Computed values

clean Ta(110), surface Ta atom (bonded to 10 Ta, and to N and 2 F of the adsorbate; 0.2 Å above the adsorbate-free surface's top heavy atom) beside reacted NF3 (split into N (on Ta) and 3 × F (on Ta)), surface coverage 0.81 nm⁻² by r2SCAN on r2SCAN+rVV10 geometries (remark: other products may be lower) -> Bader charge of Ta (ground state) 0.91 e, Bader charge of Ta (with the core hole, counting its charge) 0.34 e